First-principles data

With r2SCAN+U, we obtain for Sn2NiF6 in C2/c an average QTAIM atomic volume of Ni of 9.0 Å^3, an average QTAIM atomic volume of Sn of 22.0 Å^3 and an average QTAIM atomic volume of F of 14.9 Å^3.
With r2SCAN+rVV10, we obtain for Fr3H2Cl in P-3m1 an average QTAIM atomic volume of Fr of 46.4 Å^3, an average QTAIM atomic volume of H of 20.0 Å^3 and an average QTAIM atomic volume of Cl of 38.3 Å^3.
Calculations on SnAs in I4mm with r2SCAN+rVV10 yield an average QTAIM atomic volume of Sn of 22.7 Å^3 and an average QTAIM atomic volume of As of 26.4 Å^3.
Calculations on Ga2Y5As in I4/mcm with r2SCAN yield an average QTAIM atomic volume of Y of 19.2 Å^3, an average QTAIM atomic volume of Ga of 32.8 Å^3 and an average QTAIM atomic volume of As of 36.9 Å^3.